Simulation summary

PET-OMAD-S+D3(BJ) (machine-learned potential) predicts that trigonal Mo1 O8 Te1 Zr1 [P3m1, trigonal] (remark: doubtful: the cell and its end members may not have kept one structure) has a ZrMo2O8–ZrTe2O8 mixing energy (P-3m1 endmembers as reference) of -0.799 meV per atom.